Compound & Theory & γ_int [J/m²] \\
\hline
Si(001) covered by ZrSi, with Be segregation & r2SCAN & 1.61 \\
InAlAs2(110) covered by Os & r2SCAN & 1.54 \\
AlGaN2(10-10) covered by VPt & r2SCAN & 1.54 \\
ScGa2 on CdSe(000-1) & r2SCAN & -0.32 \\
ZnO(10-10) covered by MgY & r2SCAN & -4.22 \\
BeTe(110) covered by TaNi3 & r2SCAN & 1.16 \\
AlN(0001) covered by Zr3Au & r2SCAN & 1.59 \\
Ge(110) covered by Y2In & r2SCAN & -1.28 \\
3C-SiC(001) covered by V3Sn & r2SCAN & 2.03 \\
O-terminated diamond(110) covered by CrB & r2SCAN & -0.53 \\
Si(001) covered by Rh2Si, with Al segregation & r2SCAN & 0.16 \\
O-terminated diamond(001) covered by MnPt3 & r2SCAN & 0.78 \\
TaB on diamond(001) & r2SCAN & 4.60 \\
CdS(0001) covered by VB & r2SCAN & 1.59 \\
ZnO(10-10) covered by ScP & r2SCAN & -0.79 \\
3C-SiC(110) covered by AgZn & r2SCAN & 2.05 \\
β-Ga2O3(001) covered by PdSn & r2SCAN & 1.49 \\
GaP(110) covered by InBi & r2SCAN & 0.59 \\
AlGaN2(0001) covered by LaC2 & r2SCAN & 0.62 \\
Si(111) covered by Sb & r2SCAN & 0.41 \\
MgB2 on 3C-SiC(001) & r2SCAN & 2.42 \\
La on Cd2SeTe(001) & r2SCAN & -3.68 \\
ZnSe(001) covered by ScNiGa2 & r2SCAN & 0.13 \\
GaN(000-1) covered by NiSi2 & r2SCAN & 1.32 \\